First-principles data

Formula  Case  Method  Remark  Result
amorphous In2O3  In atom (bonded to 5 O; 3.53 Å from the defect) at an O vacancy holding two H (charge 0; as two H on metals; the missing O was bonded to 4 In; nearest metals In at 2.0 Å, In at 2.2 Å, In at 2.3 Å, In at 2.4 Å and In at 3.3 Å)  LAK on r²SCAN geometries  such values missed their lab check, which had only other elements; a learned potential made the glass  nuclear quadrupole interaction constant C_Q(¹¹⁵In) 237 MHz
amorphous indium-zinc oxide (2:1 In:Zn)  In atom (bonded to 6 O; 3.44 Å from the defect) at interstitial H (charge -1; as H on metal; nearest metals In at 1.7 Å, Zn at 1.8 Å, In at 2.1 Å, In at 3.3 Å and In at 3.4 Å)  HSE06 on r²SCAN geometries  such values missed their lab check, which had only other elements; a learned potential made the glass; usually not the lowest form at this charge  nuclear quadrupole interaction constant C_Q(¹¹⁵In) 144 MHz
amorphous InGaZnO_x (In/Ga/Zn molar ratio 3/1/2)  In atom (bonded to 6 O; to 7 O without the defect; 3.69 Å from the defect) at interstitial H (charge -1; as a hydroxyl; nearest metals Zn at 2.6 Å, In at 2.8 Å, Ga at 2.8 Å, In at 2.8 Å and Zn at 2.9 Å)  LAK on r²SCAN geometries  such values missed their lab check, which had only other elements; a learned potential made the glass; it may ionize in a larger cell; metals trap two of the electrons, and in HSE06 such forms are almost never as stable as charge +1  nuclear quadrupole interaction constant C_Q(¹¹⁵In) -137 MHz
amorphous InGaZnO_x (In/Ga/Zn molar ratio 2/1/2)  In atom (with a share of the trapped electrons; neighbours O at 2.23, 2.25, 2.25, 2.27 and 2.35 Å; nearest metal Zn at 2.96 Å; 1.68 Å from the defect) at an O vacancy (charge 0; the missing O was bonded to 2 In and 1 Zn; nearest metals In at 1.7 Å, In at 1.9 Å, Zn at 2.0 Å, Zn at 2.9 Å and Ga at 3.6 Å)  HSE06 on r²SCAN geometries  such values missed their lab check, which had only other elements; a learned potential made the glass  nuclear quadrupole interaction constant C_Q(¹¹⁵In) -124 MHz; asymmetry parameter of the nuclear quadrupole interaction 0.59